Simulation summary

Formula; Case; Theory; Remark; Result
an Al vacancy near the interface of SiO2 on the polar faces of Al0.25Ga0.75N; 5.8 Å into the Al0.25Ga0.75N from interface 1, the metal face, (0001), of Al0.25Ga0.75N against SiO2, at a site bonded to 4 N; HISS; "one site in one model; a metastable level in HSE06; a broken-symmetry spin state; the same calculation in HSE06 missed its lab check"; transition level above valence band of Al0.25Ga0.75N (+1/0) 1.45 eV
N vacancy near the interface of Si3N4 on the polar faces of Al0.25Ga0.75N; interface 1, a-Si3N4 on the metal face of Al0.25Ga0.75N(0001), 5.0 Å into the Si3N4, site coordinated by 3 Si; TASK; "one site in one model; one charge is only metastable; the glass itself may hold the carrier; includes a wider rearrangement of the stack; its rebonding leaves an atom further out short of a bond; the same calculation in HSE06 missed its lab check"; transition level above valence band of Al0.25Ga0.75N (+3/+1) 0.58 eV
N dangling bond (backed by two Ga and one Al) with Se in place of the N near the interface of Al2O3 on Al0.25Ga0.75N(0001); Al2O3/Al0.25Ga0.75N interface 2, nitrogen-polar (000-1) orientation of the Al0.25Ga0.75N, 1.3 Å into the Al0.25Ga0.75N; HISS; "one site in one model; the same calculation in HSE06 missed its lab check"; transition level above valence band of Al0.25Ga0.75N (+1/0) 0.05 eV